Computed values

r²SCAN on r²SCAN+rVV10 geometries run on α-cristobalite-type SiO2(101) with a surface NH2 concentration of 4.9 × 10¹⁸ m⁻², C atom (in C9H24HfN3; bonded to 3 H and N; one of 3 alike) of the adsorbed product of the step N-H* + Hf(NEtMe)4 → N-Hf(NEtMe)3* + HNEtMe, adsorbed at an areal density of 0.61/nm² (remark: one of several forms of this termination; the surface is metastable, as it has a lower form; the product may have lower forms) finished: ground-state q_Bader(C) = 0.36 e, Q_Bader of C (final state, incl. core-hole charge) = -0.74 e, Bader electron gain ΔN of the adsorbate in response to core ionization (overestimates the transferred charge) = 0.10, max–min spread in initial-state C 1s chemical shifts among like atoms = 0.30 eV